Computed values

formula	space group	system	theory	result
TiPtSe2Te2	-	two-dimensional (2D) nanosheet, +4% uniaxial strain along a shortest lattice vector, other dimensions held	GGA-PBEsol	density of states within about 0.2 eV of the Fermi energy 0.245 states/eV per atom; strain energy 8.223 meV atom⁻¹; σ2D (uniaxial, tensile positive) 1.969 N/m
TiHfCN	R3m	-1.5% uniaxial strain along [0001]	GGA-PBEsol	density of states within about 0.2 eV of the Fermi energy 0.289 states/eV per atom; mean magnitude of the group velocity on the Fermi surface 6.741 10⁵ m/s; strain energy 3.311 meV atom⁻¹; axial stress under uniaxial loading (tensile positive) -6.576 GPa